- Pd5AuIn3 in #193, P = 2.5 GPa: r2SCAN a 7.873 Å, lattice constant c 5.604 Å, density 11.85 g/cm3, ⟨d_NN⟩ 2.670 Å, average distance from the In site to its 9 nearest neighbors 2.793 Å
- Cu2CoAl4 in P4/mmm: r2SCAN a 4.063 Å, lattice constant c 5.757 Å, density 5.135 g/cm3, ⟨d_NN⟩ 2.483 Å
- ZrWTi3C5 in #160: r2SCAN a 3.120 Å, lattice constant c 38.30 Å, density 7.385 g/cm3, ⟨d_NN⟩ 2.191 Å
- C2Cl4N3P in #63, biaxially strained by -1.5% in the (010) plane: HSE06+D3 a 7.180 Å, lattice constant b 12.99 Å, lattice constant c 8.635 Å, density 1.969 g/cm3, ⟨d_NN⟩ 1.552 Å, min. C–1NN distance 1.306 Å